Crystal  Case  Theory  Remark  Result
adsorbed CH on the (100) surface of iridium  slab cell with a surface area of 1.19 nm²  RPBE//rev-vdW-DF2  -  E_f per adsorbate at 10.1 nm⁻² (average, referenced to CH₄(g) and H₂(g)) 1.13 eV; E_f per adsorbate at 11.8 nm⁻² (average, referenced to CH₄(g) and H₂(g)) 1.32 eV; E_f per adsorbate at 13.4 nm⁻² (average, referenced to CH₄(g) and H₂(g)) 1.50 eV
an adlayer of CH3O on Al-terminated Ni2Al3(10-11)  1.21 nm² cell  optB88-vdW//rev-vdW-DF2  not checked against measurements; the surface itself rearranges; at best metastable in rev-vdW-DF2; the program warned about an electronic state; may be far too high, as forms that rebuild the surface were set aside  adlayer energy of formation normalized per adsorbate, 12.4 adsorbates per nm², reference gases CH₄, H₂O and H₂ 0.02 eV
an adlayer of hfac on Al/Cu-terminated θ-CuAl2(101)  1.88 nm² cell, hfac: hexafluoroacetylacetonate  RPBE//rev-vdW-DF2  not checked against measurements  adlayer energy of formation normalised per adsorbate, 1.1 adsorbates per nm², reference gases H₂O, CH₄, HF and H₂ 10.89 eV; adlayer energy of formation normalised per adsorbate, 1.6 adsorbates per nm², reference gases H₂O, CH₄, HF and H₂ 10.80 eV